First-principles data

single Cr atom adsorbed on monolayer 1T-SnS2 by transition-state theory on HSE06//r2SCAN+rVV10 with r2SCAN+rVV10's prefactor (remark: the same calculation in r2SCAN+rVV10 missed its lab check on barriers) -> single-path hopping rate in the most favourable direction at 25 °C 5.2e-07 s⁻¹, single-path hopping rate in the most favourable direction at 100 °C 0.0041 s⁻¹, single-path hopping rate in the most favourable direction at 250 °C 110 s⁻¹, single-path hopping rate in the most favourable direction at 400 °C 33000 s⁻¹
a single Na adatom on Ru(0001), with a full layer of H in fcc hollows by transition-state theory on RPBE with r2SCAN+rVV10's prefactor (remark: the same calculation in r2SCAN+rVV10 missed its lab check on barriers; only a scale, as the barrier is under 3 kT) -> single-path hopping rate in the most favourable direction at 250 °C 4.1e+11 s⁻¹, single-path hopping rate in the most favourable direction at 400 °C 6.7e+11 s⁻¹
B/Ag(100) (single adatom) by transition-state theory on RPBE (remark: the same calculation in r2SCAN+rVV10 missed its lab check on barriers; the saddle lies beneath the surface; the prefactor is assumed, and may be tenfold off) -> single-path hopping rate in the most favourable direction at 25 °C 0.32 s⁻¹, single-path hopping rate in the most favourable direction at 100 °C 190 s⁻¹, single-path hopping rate in the most favourable direction at 250 °C 290000 s⁻¹, single-path hopping rate in the most favourable direction at 400 °C 1.8e+07 s⁻¹
Ge/Al(100) (single adatom) by transition-state theory on RPBE with r2SCAN+rVV10's prefactor (remark: the same calculation in r2SCAN+rVV10 missed its lab check on barriers) -> single-path hopping rate in the most favourable direction at 25 °C 1.6 s⁻¹, single-path hopping rate in the most favourable direction at 100 °C 480 s⁻¹, single-path hopping rate in the most favourable direction at 250 °C 300000 s⁻¹, single-path hopping rate in the most favourable direction at 400 °C 1.1e+07 s⁻¹
V/Pt(100) (single adatom) by transition-state theory on RPBE with r2SCAN+rVV10's prefactor (remark: the same calculation in r2SCAN+rVV10 missed its lab check on barriers; functionals disagree on its spin) -> single-path hopping rate in the most favourable direction at 25 °C 1.8e-10 s⁻¹, single-path hopping rate in the most favourable direction at 100 °C 5.9e-06 s⁻¹, single-path hopping rate in the most favourable direction at 250 °C 0.86 s⁻¹, single-path hopping rate in the most favourable direction at 400 °C 620 s⁻¹
single Cl atom adsorbed on monolayer 1T-PtSe2 by transition-state theory on rev-vdW-DF2 with r2SCAN+rVV10's prefactor (remark: the same calculation in r2SCAN+rVV10 missed its lab check on barriers) -> single-path hopping rate in the most favourable direction at 25 °C 2.6e+09 s⁻¹, single-path hopping rate in the most favourable direction at 100 °C 1e+10 s⁻¹, single-path hopping rate in the most favourable direction at 250 °C 4.8e+10 s⁻¹, single-path hopping rate in the most favourable direction at 400 °C 1.1e+11 s⁻¹
single C adatom on bare CoSi2(111), ending in a Si-Co-Si trilayer by transition-state theory on rev-vdW-DF2 with r2SCAN+rVV10's prefactor (remark: the same calculation in r2SCAN+rVV10 missed its lab check on barriers) -> single-path hopping rate in the most favourable direction at 25 °C 62 s⁻¹, single-path hopping rate in the most favourable direction at 100 °C 11000 s⁻¹, single-path hopping rate in the most favourable direction at 250 °C 4e+06 s⁻¹, single-path hopping rate in the most favourable direction at 400 °C 1e+08 s⁻¹
isolated Al(ads) on biaxially strained Rh(111) (ε = −3%, compressive) by transition-state theory on PBEsol (remark: not checked against measurements; only a scale, as the barrier is under 3 kT) -> single-path hopping rate in the most favourable direction at 400 °C 2.5e+11 s⁻¹
Ge/W(211) (single adatom) by transition-state theory on PBEsol (remark: the same calculation in r2SCAN+rVV10 missed its lab check on barriers) -> single-path hopping rate in the most favourable direction at 25 °C 35000 s⁻¹, single-path hopping rate in the most favourable direction at 100 °C 1.4e+06 s⁻¹, single-path hopping rate in the most favourable direction at 250 °C 8.7e+07 s⁻¹, single-path hopping rate in the most favourable direction at 400 °C 8.7e+08 s⁻¹
isolated Mn(ads) on biaxially strained Cu(111) (ε = −3%, compressive) by transition-state theory on r2SCAN+rVV10 (remark: not checked against measurements; only a scale, as the barrier is under 3 kT) -> single-path hopping rate in the most favourable direction at 25 °C 6.3e+11 s⁻¹, single-path hopping rate in the most favourable direction at 100 °C 7.5e+11 s⁻¹, single-path hopping rate in the most favourable direction at 250 °C 9.2e+11 s⁻¹, single-path hopping rate in the most favourable direction at 400 °C 1e+12 s⁻¹
one Ge adatom on a bare (010)-oriented NiSi surface (Pnma cell with its shortest axis along b) by transition-state theory on r2SCAN+rVV10 (remark: this method missed its lab check on barriers; probably depends on the cell's size; the thin slab distorts; the surface is metastable, as it has a lower form) -> single-path hopping rate in the most favourable direction at 25 °C 0.13 s⁻¹, single-path hopping rate in the most favourable direction at 100 °C 66 s⁻¹, single-path hopping rate in the most favourable direction at 250 °C 77000 s⁻¹, single-path hopping rate in the most favourable direction at 400 °C 3.9e+06 s⁻¹
isolated F adatom on single-layer hexagonal BN by transition-state theory on HSE06//r2SCAN+rVV10 with r2SCAN+rVV10's prefactor (remark: the same calculation in r2SCAN+rVV10 missed its lab check on barriers) -> single-path hopping rate in the most favourable direction at 25 °C 4.9e+06 s⁻¹, single-path hopping rate in the most favourable direction at 100 °C 1.1e+08 s⁻¹, single-path hopping rate in the most favourable direction at 250 °C 4.1e+09 s⁻¹, single-path hopping rate in the most favourable direction at 400 °C 3.1e+10 s⁻¹
isolated V adatom on F-covered Si(111) (F bound 1:1 to the top-layer Si atoms) by transition-state theory on r2SCAN+rVV10 (remark: this method missed its lab check on barriers; may depend on the cell and k-mesh; assumes that the spin changes freely along the path; an idealized termination; only a scale, as the barrier is under 3 kT) -> single-path hopping rate in the most favourable direction at 400 °C 3.3e+11 s⁻¹
Rh/Au(111) (single adatom) by transition-state theory on r2SCAN+rVV10 (remark: this method missed its lab check on barriers; functionals disagree on its spin; only a scale, as the barrier is under 3 kT) -> single-path hopping rate in the most favourable direction at 250 °C 2.4e+11 s⁻¹, single-path hopping rate in the most favourable direction at 400 °C 4.1e+11 s⁻¹
adsorbed Sb monomer on clean α-Al2O3(0001) by transition-state theory on HSE06//r2SCAN+rVV10 with r2SCAN+rVV10's prefactor (remark: the same calculation in r2SCAN+rVV10 missed its lab check on barriers) -> single-path hopping rate in the most favourable direction at 25 °C 410 s⁻¹, single-path hopping rate in the most favourable direction at 100 °C 35000 s⁻¹, single-path hopping rate in the most favourable direction at 250 °C 5.7e+06 s⁻¹, single-path hopping rate in the most favourable direction at 400 °C 9.6e+07 s⁻¹
Hf/β-Mo2N(001) (single adatom, clean surface) by transition-state theory on rev-vdW-DF2 (remark: the same calculation in r2SCAN+rVV10 missed its lab check on barriers) -> single-path hopping rate in the most favourable direction at 25 °C 0.88 s⁻¹, single-path hopping rate in the most favourable direction at 100 °C 240 s⁻¹, single-path hopping rate in the most favourable direction at 250 °C 150000 s⁻¹, single-path hopping rate in the most favourable direction at 400 °C 5.1e+06 s⁻¹
isolated Pd adatom on O-terminated TiN(111) (a full O monolayer in place of the next N layer) by transition-state theory on r2SCAN+rVV10 (remark: this method missed its lab check on barriers; an idealized termination; only a scale, as the barrier is under 3 kT) -> single-path hopping rate in the most favourable direction at 250 °C 5.5e+10 s⁻¹, single-path hopping rate in the most favourable direction at 400 °C 1e+11 s⁻¹
Au/Zr(0001) (single adatom) by transition-state theory on r2SCAN+rVV10 with PBEsol's prefactor (remark: this method missed its lab check on barriers; the slab's magnetism may be an artefact) -> single-path hopping rate in the most favourable direction at 25 °C 4.4e+09 s⁻¹, single-path hopping rate in the most favourable direction at 100 °C 1.4e+10 s⁻¹, single-path hopping rate in the most favourable direction at 250 °C 5.3e+10 s⁻¹
a single Ni adatom on bare TiC(100) by transition-state theory on rev-vdW-DF2 with r2SCAN+rVV10's prefactor (remark: the same calculation in r2SCAN+rVV10 missed its lab check on barriers) -> single-path hopping rate in the most favourable direction at 25 °C 7.7e+10 s⁻¹, single-path hopping rate in the most favourable direction at 100 °C 1.7e+11 s⁻¹
a single B adatom on bare NiAl(110) by transition-state theory on rev-vdW-DF2 with r2SCAN+rVV10's prefactor (remark: the same calculation in r2SCAN+rVV10 missed its lab check on barriers) -> single-path hopping rate in the most favourable direction at 25 °C 2.1e-11 s⁻¹, single-path hopping rate in the most favourable direction at 100 °C 1.3e-06 s⁻¹, single-path hopping rate in the most favourable direction at 250 °C 0.36 s⁻¹, single-path hopping rate in the most favourable direction at 400 °C 390 s⁻¹
single adsorbed nickel atom on (0001)-oriented titanium strained 3% in biaxial tension by transition-state theory on PBEsol (remark: not checked against measurements; the adatom is metastable, as it's lower once it enters or rearranges the surface) -> single-path hopping rate in the most favourable direction at 25 °C 1.4e+09 s⁻¹, single-path hopping rate in the most favourable direction at 100 °C 6.7e+09 s⁻¹, single-path hopping rate in the most favourable direction at 250 °C 4e+10 s⁻¹, single-path hopping rate in the most favourable direction at 400 °C 1.1e+11 s⁻¹
Bi_1 on clean InP(110) by transition-state theory on HSE06//r2SCAN+rVV10 with r2SCAN+rVV10's prefactor (remark: the same calculation in r2SCAN+rVV10 missed its lab check on barriers) -> single-path hopping rate in the most favourable direction at 25 °C 1.9e+06 s⁻¹, single-path hopping rate in the most favourable direction at 100 °C 2.9e+07 s⁻¹, single-path hopping rate in the most favourable direction at 250 °C 6.6e+08 s⁻¹, single-path hopping rate in the most favourable direction at 400 °C 3.7e+09 s⁻¹
Ag_1 on clean GaAs(110) by transition-state theory on HSE06//r2SCAN+rVV10 with r2SCAN+rVV10's prefactor (remark: the same calculation in r2SCAN+rVV10 missed its lab check on barriers; the prefactor is assumed, and may be tenfold off) -> single-path hopping rate in the most favourable direction at 25 °C 1.2e+07 s⁻¹, single-path hopping rate in the most favourable direction at 100 °C 1.2e+08 s⁻¹, single-path hopping rate in the most favourable direction at 250 °C 1.7e+09 s⁻¹, single-path hopping rate in the most favourable direction at 400 °C 7.6e+09 s⁻¹
Zn_1 on clean InAs(110) by transition-state theory on PBEsol with r2SCAN+rVV10's prefactor (remark: the same calculation in r2SCAN+rVV10 missed its lab check on barriers) -> single-path hopping rate in the most favourable direction at 25 °C 460000 s⁻¹, single-path hopping rate in the most favourable direction at 100 °C 1.1e+07 s⁻¹, single-path hopping rate in the most favourable direction at 250 °C 4.2e+08 s⁻¹, single-path hopping rate in the most favourable direction at 400 °C 3.1e+09 s⁻¹